{"formula": "4H-SiC", "sg": "P63mc", "case": "Sc on Si's site next to a vacancy of C, 4H polytype, charge 0, spin 1/2, on the hexagonal site of C and the quasi-cubic site of Si, about Cs symmetry, nucleus: Sc with 4 C at 2.13 to 2.91 Å, part of the defect, 2.84 Å from the atom with the most spin", "xc": "PBEsol on HSE06 geometries", "remark": "transition-metal guests' couplings missed their lab check", "⁴⁵Sc isotropic hfc constant [MHz]": 6.42, "axial anisotropic part b of the scandium-45 hyperfine tensor (A∥ = a + 2b) [MHz]": 12.4}
{"formula": "MgO", "sg": "Fm-3m", "case": "Sc on Mg's site next to Sc on Mg's site, charge 0, spin 1, about D2h symmetry, nucleus: Sc with 6 O at 2.17 to 2.25 Å, part of the defect and with the most spin, mean of 2 alike", "xc": "r2SCAN on HSE06 geometries", "remark": "transition-metal guests' couplings missed their lab check; the orbital term is left out, and may be large", "⁴⁵Sc isotropic hfc constant [MHz]": 15.5, "axial anisotropic part b of the scandium-45 hyperfine tensor (A∥ = a + 2b) [MHz]": 11.9}
{"formula": "wurtzite AlN", "sg": "P63mc", "case": "Hf on Al's site next to Sc on Al's site, charge 0, spin 1/2, about C1 symmetry, nucleus: Sc with 4 N at 2.05 to 2.11 Å, part of the defect and with the most spin", "xc": "PBEsol on HSE06 geometries", "remark": "transition-metal guests' couplings missed their lab check; the orbital term is left out, and may be large", "⁴⁵Sc isotropic hfc constant [MHz]": 19.0, "axial anisotropic part b of the scandium-45 hyperfine tensor (A∥ = a + 2b) [MHz]": 29.3}
{"formula": "monoclinic ZrO2", "sg": "P21/c", "case": "Sc on Zr's site next to Ta on Zr's site, charge +1, spin 1/2, about C1 symmetry, nucleus: Sc with 7 O at 2.06 to 2.27 Å, part of the defect, 2.14 Å from the atom with the most spin", "xc": "DD-PBE0 on HSE06 geometries", "remark": "transition-metal guests' couplings missed their lab check", "⁴⁵Sc isotropic hfc constant [MHz]": -13.1, "axial anisotropic part b of the scandium-45 hyperfine tensor (A∥ = a + 2b) [MHz]": 0.40}
{"formula": "monoclinic hafnium dioxide", "sg": "P21/c", "case": "defect pair of scandium incorporated on the hafnium sublattice and nitrogen incorporated on the oxygen sublattice, charge +1, spin 1/2, on the O site with 3 Hf at a mean 2.08 Å, about C1 symmetry, nucleus: Sc with 6 O at 2.05 to 2.26 Å and 1 N at 2.13 Å, part of the defect, 2.13 Å from the atom with the most spin", "xc": "r2SCAN on HSE06 geometries", "remark": "transition-metal guests' couplings missed their lab check", "⁴⁵Sc isotropic hfc constant [MHz]": -7.93, "axial anisotropic part b of the scandium-45 hyperfine tensor (A∥ = a + 2b) [MHz]": 1.51}
{"formula": "ordered Hf0.5Zr0.5O2", "sg": "Pc", "case": "defect pair of scandium incorporated on the hafnium sublattice and aluminum incorporated on the zirconium sublattice, polar orthorhombic phase, Hf and Zr in alternate (001) planes, charge -1, spin 1/2, about C1 symmetry, nucleus: Sc with 7 O at 2.04 to 2.41 Å, part of the defect, 2.41 Å from the atom with the most spin", "xc": "r2SCAN on HSE06 geometries", "remark": "transition-metal guests' couplings missed their lab check; this charge is never the stable one", "⁴⁵Sc isotropic hfc constant [MHz]": -5.72, "axial anisotropic part b of the scandium-45 hyperfine tensor (A∥ = a + 2b) [MHz]": 0.85}